Crystal  Case  Method  Remark  Result
HfO2/SiO2/strained-Si0.75Ge0.25(001) stack (Si in-plane lattice parameter)  Si dangling bond (backed by one Ge, one O and one Si) with added NH2 (charge 0; 0.3 Å into the amorphous SiO2 from the Si0.75Ge0.25/SiO2 interface at the channel's upper face; nearest its centre are N at 0.2 Å, H at 1.1 Å and H at 1.1 Å) in a stack  PBEsol on HSE06 geometries  atoms' shifts narrowly missed their lab check; one small model of the interface; the alloy is an ordered stand-in  defect-induced initial-state ΔEB(Si 2p) for one atom at a distance of 3.2 Å from the defect center -0.07 eV; initial-state O 1s BE shift due to the defect for the atom with the lower of 2 distinct values 3.3 Å from its center 0.02 eV; initial-state ΔBE(O 1s) due to the defect (single atom, higher ΔBE of 2 site types 3.3 Å from defect center) 0.17 eV; defect-induced initial-state ΔEB(Si 2p) for one atom at a distance of 3.4 Å from the defect center 0.04 eV; defect-induced initial-state ΔEB(Si 2p) for one atom at a distance of 3.5 Å from the defect center 0.06 eV; defect-induced initial-state ΔEB(Si 2p) for one atom at a distance of 3.6 Å from the defect center 0.10 eV
SiO2 on the polar faces of 4H-SiC  O vacancy (charge 0; 2.7 Å into the amorphous SiO2 from the interface at the Si face (0001) of 4H-SiC; nearest its centre are Si at 1.3 Å, Si at 1.4 Å and O at 2.3 Å) in a stack  PBEsol on HSE06 geometries  atoms' shifts narrowly missed their lab check; one small model of the interface  defect-induced initial-state ΔEB(Si 2p) for one atom at a distance of 1.3 Å from the defect center -0.11 eV; defect-induced initial-state ΔEB(Si 2p) for one atom at a distance of 1.4 Å from the defect center -0.18 eV; defect-induced initial-state O 1s binding-energy shift averaged over 2 atoms 2.3 Å from the defect center 0.09 eV; defect-induced initial-state ΔEB(O 1s) for one atom at a distance of 2.4 Å from the defect center 0.04 eV; defect-induced initial-state O 1s binding-energy shift averaged over 2 atoms 2.5 Å from the defect center -0.03 eV; defect-induced initial-state ΔEB(O 1s) for one atom at a distance of 2.7 Å from the defect center -0.09 eV